crystal & space group & system & method & remark & result \\
\hline
SbAsTeSe$_2$ & Cm, no. 8 & - & r2SCAN+rVV10 & - & formation energy per atom -0.14 eV/atom \\
KScTe$_2$ & P6$_3$/mmc, no. 194 & - & LDA & - & lowest zone-center optical phonon frequency (negative if imaginary) 34.53 cm^-1 \\
SrZnAsH & P3m1, no. 156 & - & MGGAC & - & m$_e$* 0.52 m_e \\
CsRbIn$_2$O$_2$ & Cm, no. 8 & - & PBEsol & - & K$_0$ 24 GPa \\
tetragonal BaO2 & I4/mmm & -0.75% uniaxial strain along [110] & TASK & - & theoretical direct band gap 3.752 eV \\
MgCu2SnSSe3 & Cm & - & PBEsol & without LO-TO splitting & highest phonon wavenumber at q = 0 (without LO–TO splitting) 331 cm^-1 \\
HfSSe & Pnma, no. 62 & - & LDA & - & theoretical direct band gap 0.622 eV \\
Li2BeSnS4 & I-4 & - & PBEsol+SOC & - & hole effective mass (harmonic mean over directions) 0.615 m_e \\